Computed values

Formula	Case	Functional	Remark	Result
O_i in the asymmetric Σ23 (40.5°) (5 -14 3)/(-5 -13 6) GB, bcc Mo	site at rank 27 of 86 in descending stability according to a machine-learned interatomic potential, solute atoms per area 0.66 nm⁻²	PBEsol + Landauer transport	the same calculation in r2SCAN missed its lab check on pure metals' clean boundaries	ΔRA relative to the clean boundary 0.031 fΩ m²; Sharvin-corrected specific resistance 0.922 fΩ m²; mean reflection coefficient for electrons arriving from the (5 -14 3) grain 53.9 %; mean reflection coefficient for electrons arriving from the (-5 -13 6) grain 53.4 %; Landauer G/A 0.5820 ×10¹⁵ S/m²
Ag at the Σ11 (332)[1-10] symmetric tilt grain boundary in fcc Cu	substituting for Cu, 0.83 solute atoms per nm²	PBEsol + Landauer transport	the same calculation in r2SCAN missed its lab check on pure metals' clean boundaries; may not be converged	ΔRA relative to the clean boundary 0.003 fΩ m²; Sharvin-corrected specific resistance 0.185 fΩ m²; mean electron reflectivity 17.2 %; Landauer G/A 0.9294 ×10¹⁵ S/m²
Cu at the (11-22)[1-100] symmetric tilt grain boundary in hcp Ru	substituting for Ru, 1.06 solute atoms per nm²	PBEsol + Landauer transport	the same calculation in r2SCAN missed its lab check on pure metals' clean boundaries; may not be converged	ΔRA relative to the clean boundary 0.060 fΩ m²; Sharvin-corrected specific resistance 0.453 fΩ m²; mean electron reflectivity 43.1 %; Landauer G/A 0.9511 ×10¹⁵ S/m²